DFT results

## Al3GaN4 (space group Pm)
DFT (PBE) results
Al-site bond length averaged over the 4 nearest neighbours: 1.908 Å

## Ag3Zn3CdSn intermetallic (space group #25), under biaxial strain of +1.6% in the (100) plane
DFT (PBE) results
remark: doubtful
E_strained − E_unstrained: 3.482 meV/atom